Within PBEsol ΔSCF on r2SCAN+rVV10 geometries, an N atom (in C4H12N2Si; bonded to 2 C and Si, and to Ru of the surface) of reacted SiH2(NMe2)2 (split into C4H12N2Si (on O and Ru) and 2 × H (on Ru)) on Ru(0001) surface with a 1/4 ML p(2×2) oxygen adlayer in hcp hollow sites (adsorbed at an areal density of 0.99/nm²) (remark: not checked against measurements; other products may be lower) is found to have a core-level N 1s binding-energy shift (relative to N bonded to 2 C and Si in gaseous SiH2(NMe2)2, after adding the adsorbate-free surface's work function) of -0.02 eV. An N atom (bonded to N) of intact adsorbed N2O on amorphous Al2O3 with 7.2 F per nm² (coverage 0.90 per nm²) was studied in PBEsol ΔSCF on r2SCAN+rVV10 geometries (remark: not checked against measurements; one small patch, and a learned potential made the glass; the surface is metastable, as it has a lower form; less sure, as electrons probably drifted into a level that the hole pulls down), where its N 1s core-level shift (CLS) from N bonded to N in the free N2O molecule equals 0.70 eV. Within HSE06 ΔSCF on r2SCAN+rVV10 geometries, an N atom (in a molecule with no bond to the surface; bonded to 2 N) of intact adsorbed benzotriazole on a-SiO2 with CH3 bonded to surface Si at 4.1 groups/nm² (adsorbed at an areal density of 0.69/nm²) (remark: not checked against measurements; one small patch, and a learned potential made the glass) is found to have a core-level N 1s binding-energy shift (relative to N bonded to 2 N in gaseous benzotriazole) of -1.28 eV. An N atom (in C6H19N3Si; bonded to 2 C and Si, and to Ir of the surface) of reacted SiH(NMe2)3 (rearranged) on (2×2)-O_fcc/Ir(111) at θ_O = 0.25 (adsorbed at an areal density of 0.98/nm²) was studied in r2SCAN ΔSCF on r2SCAN+rVV10 geometries (remark: not checked against measurements; other products may be lower), where its work-function-corrected N 1s BE shift (adsorbate-free surface Φ added) relative to N coordinated to 2 C and one Si in tris(dimethylamino)silane (TDMAS) vapor equals 1.30 eV, its initial-state part of the N 1s shift (relative to N bonded to 2 C and Si in gaseous SiH(NMe2)3, after adding the adsorbate-free surface's work function) equals 3.90 eV and its final-state (screening) part of the N 1s shift (relative to N bonded to 2 C and Si in gaseous SiH(NMe2)3, after adding the adsorbate-free surface's work function) equals -2.60 eV. An N atom (bonded to 2 C and Hf) of intact adsorbed Hf(NMe2)4 on a-InGaZnO4 with OH coverage of 6.9 nm⁻² (adsorbed at an areal density of 0.86/nm²) was studied in r2SCAN ΔSCF on r2SCAN+rVV10 geometries (remark: not checked against measurements; one small patch, and a learned potential made the glass; the surface is metastable, as it has a lower form), where its N 1s BE shift from N attached to 2 C and one Hf in TDMAHf vapor equals -0.62 eV, its initial-state N 1s binding energy shift (vs. N bound to 2 C and Hf in gaseous TDMAH) equals 0.17 eV and its screening component of ΔE_B(N 1s) vs. N bound to 2 C and Hf in TDMAH vapor equals -0.79 eV. Within r2SCAN ΔSCF on r2SCAN+rVV10 geometries, an N atom (in C6H18N3Sn; bonded to 2 C and Sn) of reacted Sn(NMe2)4 (split into C6H18N3Sn (on Rh) and C2H6N (on Rh)) on clean Rh(111) (adsorbed at an areal density of 1.01/nm²) (remark: not checked against measurements; other products may be lower; the hole is probably overscreened in this small cell; a charge-transfer final state, so the main line may lie higher) is found to have a ΔBE(N 1s) relative to N bound to 2 C and Sn in TDMASn vapor after adding the pre-adsorption work function φ of -0.27 eV and a final-state (screening) part of the N 1s shift (relative to N bonded to 2 C and Sn in gaseous Sn(NMe2)4, after adding the adsorbate-free surface's work function) of -1.90 eV. An N atom (bonded to 2 C and Zr) of intact adsorbed Zr(NMe2)4 on bare Mo(110) (coverage 0.89 per nm²) was studied in r2SCAN ΔSCF on r2SCAN+rVV10 geometries (remark: not checked against measurements; the hole is probably overscreened in this small cell; a charge-transfer final state, so the main line may lie higher), where its N 1s core-level shift (CLS) referenced to N bonded to 2 C and Zr in a free Zr(NMe2)4 molecule, with the adsorbate-free substrate's work function added equals 0.02 eV and its final-state (screening) part of the N 1s shift (relative to N bonded to 2 C and Zr in gaseous Zr(NMe2)4, after adding the adsorbate-free surface's work function) equals -1.61 eV. Within PBEsol ΔSCF on r2SCAN+rVV10 geometries, an N atom (bonded to 2 C and Al, and to Si of the surface; one of 2 alike) of intact adsorbed Al(NMe2)3 on clean (100) surface of silicon with p(2×2) ordering of buckled dimers (adsorbed at an areal density of 0.85/nm²) (remark: not checked against measurements) is found to have a N 1s ΔBE vs. N bonded to 2 C and Al in the gas-phase TDMAA monomer of 1.10 eV.